{"compound": "gas-phase formation of MoCl3I and SiH2ClI from MoCl4 and SiH2I2 via ligand exchange", "method": "ωB97X-D3(BJ)", "Mo-Cl distance (reacting bond in the first reactant) [Å]": 2.22, "Mo-Cl Mayer bond order (reacting bond in the first reactant)": 1.12, "Hirshfeld charge on the Mo in the first reactant [e]": 0.61, "Si-I distance (reacting bond in the second reactant) [Å]": 2.41, "Si-I Mayer bond order (reacting bond in the second reactant)": 1.18, "Hirshfeld charge on the Si in the second reactant [e]": 0.24}
{"compound": "transition state of the gas-phase reaction MoOCl4 + Si(OH)2(OSiH3)2 → MoO(OSi(OH)(OSiH3)2)Cl3 + HCl", "system": "singlet path; second reactant: a molecular model of a geminal silanol; surface modeled: silica", "method": "ωB97X-D3(BJ)", "Mo-Cl distance (breaking bond) [Å]": 2.74, "Mo-Cl Mayer bond order (breaking bond)": 0.53, "H-O distance (breaking bond) [Å]": 1.22, "H-O Mayer bond order (breaking bond)": 0.37, "Mo-O distance (forming bond) [Å]": 2.01, "Mo-O Mayer bond order (forming bond)": 0.60}
{"compound": "gaseous MoClBr2", "system": "name: dibromochloromolybdenum", "method": "ωB97X-D3(BJ)", "Mo-Cl distance [Å]": 2.233, "Mo-Br distance (center to ligand) [Å]": 2.375, "Br-Mo-Br angle [degrees]": 119, "Br-Mo-Cl angle [degrees]": 120}
{"compound": "encounter complex in the gas-phase protolytic reaction of MoOCl4 with CH3OH yielding MoO(CH3O)Cl3 and HCl", "system": "2S+1 = 1", "method": "ωB97X-D3(BJ)", "Mo-Cl distance (bond that the reaction breaks) [Å]": 2.31, "Mo-Cl Mayer bond order (bond that the reaction breaks)": 1.03, "H-O distance (bond that the reaction breaks) [Å]": 0.97, "H-O Mayer bond order (bond that the reaction breaks)": 0.94, "Mo-O distance (bond that the reaction forms) [Å]": 2.41, "Mo-O Mayer bond order (bond that the reaction forms)": 0.25}
{"compound": "the gas-phase reaction MoOCl4 + SiH(OSiH3)3 → MoO(Si(OSiH3)3)Cl3 + HCl", "system": "second reactant: a molecular model of a hydride; surface modeled: silica", "method": "ωB97X-D3(BJ)", "Mo-Cl distance (reacting bond in the first reactant) [Å]": 2.27, "Mo-Cl Mayer bond order (reacting bond in the first reactant)": 1.09, "Hirshfeld charge on the Mo in the first reactant [e]": 0.82, "H-Si distance (reacting bond in the second reactant) [Å]": 1.47, "H-Si Mayer bond order (reacting bond in the second reactant)": 0.97}
{"compound": "encounter complex in the gas-phase protolytic reaction of MoCl5 with H2O2 yielding Mo(OOH)Cl4 and HCl", "system": "2S+1 = 2", "method": "ωB97X-D3(BJ)", "Mo-Cl distance (bond that the reaction breaks) [Å]": 2.32, "Mo-Cl Mayer bond order (bond that the reaction breaks)": 1.01, "H-O distance (bond that the reaction breaks) [Å]": 0.98, "H-O Mayer bond order (bond that the reaction breaks)": 0.93, "Mo-O distance (bond that the reaction forms) [Å]": 2.36, "Mo-O Mayer bond order (bond that the reaction forms)": 0.36}
{"compound": "gaseous MoCl4⁻", "system": "quartet, anion of: molybdenum tetrachloride", "method": "ωB97X-D3(BJ)", "Mo-Cl distance (center to ligand) [Å]": 2.333, "smallest Cl-Mo-Cl angle [degrees]": 92, "largest Cl-Mo-Cl angle [degrees]": 119}
{"compound": "the gas-phase insertion MoOCl4 + SiCl2 → MoO(SiCl3)Cl3", "method": "ωB97X-D3(BJ)", "Mo-Cl distance (reacting bond in the first reactant) [Å]": 2.27, "Mo-Cl Mayer bond order (reacting bond in the first reactant)": 1.09, "Hirshfeld charge on the Mo in the first reactant [e]": 0.82}